Calculations on Sc₂GeSb₂Se₇ (P3̄m1) (under biaxial strain of -1.5% in the (0001) plane) with rev-vdW-DF2 (remark: doubtful) yield a hole effective mass m_h* harmonically averaged over directions of 0.577 m_e.

With DFT (PBEsol), we obtain for NbTaC₂ (P6̄m2) an in-plane ρ_0 × λ (⊥ c) of 10.90 10⁻¹⁶ Ω m² and a product of resistivity and electron mean free path along the c direction of 5.840 10⁻¹⁶ Ω m².

With DFT (PBE), we obtain for Al₇Cu₃Co₂Ru₂ (P4mm) (under biaxial strain of +2.4% in the (001) plane) a lattice strain perpendicular to the (001) planes of -3.042 %.

Calculations on As₂STe₂ (R3m) with revPBE+D3(BJ) yield a softest optical mode frequency at q = 0 (negative if unstable) of 16.21 cm-1.

Calculations on Al₂Ga₂PAs₃ (P4̄m2) with DFT (PBEsol) yield a softest optical mode frequency at q = 0 (negative if unstable) of 69.50 cm-1.

Calculations on ScInCu₂O₄ (P3̄1m) (+3% strain applied along the [0001] axis) with HSE06 hybrid DFT yield a calculated minimum direct energy gap of 2.377 eV.

Calculations on Cd₅Se₃Te₂ (Imm2) with PET-OMat-S+D3(BJ) (machine-learned potential) yield an average volume per atom of 30.9 Å3/atom.

With DFT (PBEsol), we obtain for AlCu (R-3m) a density of states N(E) averaged over approximately E_F ± 0.2 eV of 0.328 states/eV per atom and a ⟨v_F⟩ of 9.272 10⁵ m/s.

With MACE-MPA-0 (machine-learned potential), we obtain for Ag₈S (Immm) a formation energy of 0.15 eV per atom.

Calculations on In₂Zn₂O₅ (P6₃/mmc) (under biaxial strain of +1% in the (0001) plane) with DFT (PBEsol) yield an average volume per atom of 13.1 Å3/atom.

Calculations on In₄TeSe₂S (R3m) with MACE-MPA-0+D3(BJ) (machine-learned potential) yield a bulk modulus B of 23 GPa.

With DFT (PBE), we obtain for GeSi₂N₄ (Pm) (-3% axial strain along [001] at fixed cross-section) an average nearest-neighbour interatomic distance of 1.747 Å, a shortest Si–neighbor distance in the first coordination shell of 1.722 Å and a distance from silicon to the furthest atom in its first coordination sphere of 1.770 Å.

Calculations on TiCoSi4 (Amm2) with DFT (PBE) (remark: doubtful: it includes the strain energy of another functional's geometry) yield a formation energy of -0.26 eV per atom.

Calculations on Pd₂CoFe (Fm3̄m) (at the lattice parameters of FeCoMn₂) with PET-OMat-S (machine-learned potential) yield an elastic stiffness coefficient c11 of 333.2 GPa, an elastic stiffness coefficient c12 of 464.9 GPa and an elastic stiffness coefficient c44 of 239.7 GPa.

Calculations on AlTaTiC (P3̄m1) (under biaxial strain of +1.5% in the (0001) plane) with DFT (PBEsol) yield a density of states N(E) averaged over approximately E_F ± 0.2 eV of 0.290 states/eV per atom, an E_strain of 6.685 meV atom⁻¹ and a mean biaxial stress (tension positive) of 5.447 GPa.

Calculations on Al₃AsSb₂ (P3m1) (+1.5% shear, axes [0001] and [11̄00]) with HSE06@PBE yield a calculated E_gap of 1.05 eV.